First-principles data

r²SCAN gives Ni8GaAs2 in Immm a Ni 3d orbital occupancy per atom of 8.9, a band center ε_3d − E_F of occupied Ni states of -2.05 eV, a Ga 4s orbital occupancy per atom of 1.3, a band center ε_4s − E_F of occupied Ga states of -7.96 eV, a Ga 4p orbital occupancy per atom of 2.6 and a band center ε_4p − E_F of occupied Ga states of -4.23 eV.
r²SCAN predicts that trigonal RuMgBiO6 in P-31c, trigonal has a Bi 6s orbital occupancy per atom of 1.1, a normalized first moment of the occupied Bi 6s projected density of states about the VBM of -9.18 eV, a Bi 6p orbital occupancy per atom of 1.1, a normalized first moment of the occupied Bi 6p projected density of states about the VBM of -4.80 eV, a Ru 4d orbital occupancy per atom of 5.5 and a normalized first moment of the occupied Ru 4d projected density of states about the VBM of -4.29 eV.